Simulation summary

Calculations on InTeF (P-1) with PET-MAD-S 1.6+D3(BJ) (machine-learned potential) yield a formation energy from the elements of -1.44 eV per atom. Calculations on Al4GaAs5 (I-4) with LAK (remark: doubtful: it includes the strain energy of another functional's geometry) yield a formation energy from the elements of -0.56 eV per atom. Calculations on Pb3Zn2S4Se (R3m) with DFT (PBEsol) yield a formation energy from the elements of -0.47 eV per atom. Calculations on Al₅PtTi₄ (P4/mmm, tetragonal) with HSE06 hybrid DFT (remark: doubtful: it includes the strain energy of another functional's geometry) yield a formation energy from the elements of -0.60 eV per atom. With r2SCAN meta-GGA, we obtain for PdTi2Te4 (C2/m) a formation energy from the elements of -0.73 eV per atom. With r2SCAN meta-GGA, we obtain for Ni₃PdTi₂HfAs₄ (Pm, monoclinic) a formation energy from the elements of -0.78 eV per atom. Calculations on ZnCd₃O₄ (Cmmm, orthorhombic) with r2SCAN meta-GGA yield a formation energy from the elements of -1.29 eV per atom. With r2SCAN meta-GGA, we obtain for NbSrSe₃ (Pm3̄m, cubic) a formation energy from the elements of -1.26 eV per atom.